Crystal  Symmetry  Case  Theory  Result
SnPb  No. 216  neutral Sn vacancy, 32-atom cell, Pb-rich  PET-MAD-S 1.6 (machine-learned potential)  formation enthalpy 1.17 eV
MnFeP2S6  C2  sheet, 2 layers  rev-vdW-DF2  cleavage energy 0.33 J/m^2